Simulation summary

HSE12s predicts that SnInAg (space group R3m) has a near-Fermi-level density of states (DOS, window half-width ≈ 0.2 eV) of 0.390 states/eV per atom and a Fermi velocity averaged over the Fermi surface of 10.29 10⁵ m/s.
r2SCAN meta-GGA gives the (10-11) surface of Ti2Se3 (space group R-3c) (5.2 Å film) an average nearest-neighbor distance of 2.504 Å, a slab thickness d between the centres of the outermost atoms of 3.420 Å and a minimum atomic pair distance r_min of 2.457 Å.
MS1 predicts that Bi substituting for Sn (site 1 of 4) in SnSiGe2 (space group P3m1) (1 in 12) (remark: doubtful: it includes the strain energy of another functional's geometry) has a ΔE_sub of 1.02 eV.
r2SCAN meta-GGA predicts that a Ca atom occupying a Sr lattice site (5-fold site) in Ga5InSr5 (space group P-6m2) (1 in 15) has a near-Fermi-level density of states (DOS, window half-width ≈ 0.4 eV) of 0.505 states/eV per atom.
PET-OMAD-S (machine-learned potential) predicts that a Ga atom occupying an Al lattice site (next to 5 Al) in Al6RhBa (space group P4/mmm) (1 in 24) has a ΔE_sub of -0.53 eV.
rVV10 predicts that O substituting for Cl (site 1 of 2) in Bi2STeCl2 (space group P3m1) (1 in 8) has a ΔE_sub of 0.90 eV.
DFT (PBEsol) gives Rb4K2AsBi (space group P3m1) a ΔEf of -0.31 eV per atom.
DFT (PBEsol) gives Ga5AlHf2 (space group Cmmm) a volume per atom of 16.5 Å³ per atom.
HSE06 hybrid DFT gives the (100) surface of Pb2Lu (space group I4/mmm) (7.7 Å film) a near-Fermi-level density of states (DOS, window half-width ≈ 0.2 eV) of 0.791 states/eV per atom.
r2SCAN meta-GGA gives a neutral Au vacancy (next to 8 Au, 2 Hf and 4 Zr) in HfZrAu2 (space group P4mm) (32-atom cell) an average nearest-neighbor outward relaxation at the defect site of -0.028 Å and a max. displacement of host atoms of 0.053 Å.
DFT (PBEsol) predicts that an Ag atom occupying a Pt lattice site (4-fold site) in Al4Pt3IrSr2 (space group C222) (1 in 9) has a near-Fermi-level density of states (DOS, window half-width ≈ 0.4 eV) of 0.499 states/eV per atom.
optB88-vdW gives the (10-10) surface of Al3MnY3Ge2 (space group P-62m) (11.9 Å film) (remark: not the ground state) a near-Fermi-level density of states (DOS, window half-width ≈ 0.2 eV) of 0.645 states/eV per atom, a spin polarization P close to the Fermi level of -44.14 % and a largest local spin magnetic moment μ_spin of 2.511 Bohr magnetons.
sX-LDA gives SnPdS4 (space group C2/m) a calculated max. energy gap near EF of 0.682 eV and a calculated HOMO-LUMO gap of 0.682 eV.
DFT (PBEsol) gives the (100) surface of europium oxybromide (space group P4/nmm) (9.9 Å film) a near-Fermi-level density of states (DOS, window half-width ≈ 0.2 eV) of 1.837 states/eV per atom, a spin polarization P close to the Fermi level of 99.97 % and a largest local spin magnetic moment μ_spin of 6.128 Bohr magnetons.
r²SCAN+SOC predicts that a W atom occupying a Zr lattice site (next to 12 Cr and 4 Zr) in AlCr8Zr3 (space group P3m1) (1 in 9) has a near-Fermi-level density of states (DOS, window half-width ≈ 0.4 eV) of 0.908 states/eV per atom.
HISS predicts that a (0001) thin film of Ni6Sc2Si (about 11 Å thick (on the ordered crystal's own axes), with Pd for the outermost Ni) has a near-Fermi-level density of states (DOS, window half-width ≈ 0.2 eV) of 0.307 states/eV per atom.
DFT (PBEsol) gives AlCr4V (space group P4/mmm) an elastic stiffness constant C13 of 136.4 GPa, an elastic stiffness constant C33 of 323.8 GPa, an elastic stiffness constant C44 of 93.69 GPa, a largest local spin magnetic moment μ_spin of 0.918 Bohr magnetons, a Poisson's ratio (Hill) of 0.269 and an aggregate compressional wave velocity VP of 6.995 km/s.
HISS gives a Ra atom occupying a La lattice site in a sheet of TlLaI (1 in 8) a calculated HOMO-LUMO gap of 0.000 eV.
DFT-LDA gives ScAgO2 (space group C2/m) a volume per atom of 13.1 Å³ per atom.
PBEsol+DMFT gives B substituting for Cu in Sr2CuO3 (space group Immm) (1 in 5) a long-time d-shell moment in the paramagnet (maximum over sites) of 0.022 Bohr magnetons and a largest instantaneous d-electron local moment of 0.318 Bohr magnetons.
r2SCAN meta-GGA gives the neutral Zn vacancy (site 3 of 3) in Zn6CdS7 (space group C2) (28-atom cell, from the pure elements) an E_form of 4.64 eV.
DFT (PBEsol) predicts that the neutral Fr vacancy in Fr2AsOF5 (space group I4mm) (36-atom cell) has a cell spin magnetic moment of 1 Bohr magnetons and a largest local spin magnetic moment μ_spin of 0.223 Bohr magnetons.
SCAN gives a Co atom occupying a vanadium lattice site in magnesium orthovanadate (space group Cmce) (1 in 4) (remark: doubtful) a calculated max. energy gap near EF of 1.326 eV. In experiments on undoped Mg3V2O8 (Cmce), the optical gap is 3.85 eV (fundamental absorption boundary, optical absorption).
r2SCAN meta-GGA predicts that Nb3TaLi2Na2Te8 (space group Cm) has a ΔEf of -0.74 eV per atom.
rMS-RPBEl gives the (010) surface of Ni8ZnSi2 (space group Immm) (9.3 Å film) a work function φ of 4.75 eV.
DFT (PBEsol) predicts that a Zn atom occupying a Ni lattice site (10-fold site) in InNi5V (space group P4/mmm) (1 in 20) has a near-Fermi-level density of states (DOS, window half-width ≈ 0.4 eV) of 0.762 states/eV per atom.
r2SCAN meta-GGA gives an As atom occupying a P lattice site in Y6SbP2Se3 (space group P-1) (1 in 6) a near-Fermi-level density of states (DOS, window half-width ≈ 0.4 eV) of 0.316 states/eV per atom.
HSE06 hybrid DFT gives a (10-10) thin film of PdCo (about 9 Å thick ({211} on the underlying cubic axes), with Cu for the outermost Pd) a work function φ of 4.42 eV.
r2SCAN meta-GGA predicts that Hf substituting for Y in NaYPO4F (space group C2/m) (1 in 4) (remark: doubtful: differences from other cells or methods may come from unequal k-meshes, smearings or other settings) has a largest local spin magnetic moment μ_spin of 0.504 Bohr magnetons.
HSE06 hybrid DFT predicts that a (100) thin film of NiYb2BaO5 (about 7 Å thick, with Co for the outermost Ni) (remark: doubtful: the run may have ended in a false, metastable or unconverged electronic or spin state; 4f moments left out) has a magnetic moment per atom of 0.06 μB/atom.
r²SCAN+D4 predicts that a Bi atom occupying a Se lattice site (site 2 of 3) in Cd6S2Se3Te (space group Cm) (1 in 9) has a cell spin magnetic moment of 1 Bohr magnetons and a largest local spin magnetic moment μ_spin of 0.224 Bohr magnetons.
PET-OMAD-S (machine-learned potential) gives CASN (space group P21) (remark: without LO-TO splitting) a highest phonon wavenumber at q = 0 (without LO–TO splitting) of 887 1/cm.